Simulation summary

r²SCAN predicts that YNi2B2C (space group I4/mmm) (+4.5% shear strain between [001] and [100]) has an average DOS within approximately ±0.2 eV of the Fermi level of 0.481 states/eV per atom, an energy relative to the unstrained structure of 4.508 meV per atom and a shear stress σ_s of 3.018 GPa.

r²SCAN+rVV10 gives Ti₃Se₂Te₄ (space group P6̄m2) an enthalpy of formation of -0.8 eV/atom.

r²SCAN gives Ti₃Ru (space group Fm3̄m) (remark: doubtful) a largest local magnetic moment (spin contribution) of 1.237 Bohr magnetons.

HSE06+D3 gives thiourea (CH₄N₂S) (space group Pnma) (remark: doubtful) a hole effective mass (harmonic mean over directions) of 1.355 m0.

GGA-PBEsol gives InB₃P₃As (space group Cm) an enthalpy of formation of 0.1 eV/atom.

HLE17 predicts that CdPbMg₂O₄ (space group Pmm2) has a computed E_g of 2.0 eV.

r²SCAN gives CoW (space group Pm3̄m) (remark: not the ground state; doubtful) an enthalpy of formation of 0.2 eV/atom.

r²SCAN gives Sc₂CoVO₆ (space group R3) a ρ of 4.574 g/cc, an average distance from each atom to its closest neighbor of 1.967 Å, an a-axis lattice constant of 5.171 Å, a c lattice constant of 13.91 Å and an average of the 6 shortest interatomic distances from the Co site of 2.112 Å.